Simulation summary

the transition state for diffusion of H into the Mo/Si-terminated tetragonal MoSi2(110) surface, 1.9 H atoms/nm², between its most stable site up to 2.15 Å deep and that 2.15 to 4.3 Å deep by rev-vdW-DF2 => H vibrational frequency (lower of two transverse modes, frozen lattice) 1575 cm-1, H vibrational frequency (higher of two transverse modes, frozen lattice) 1823 cm-1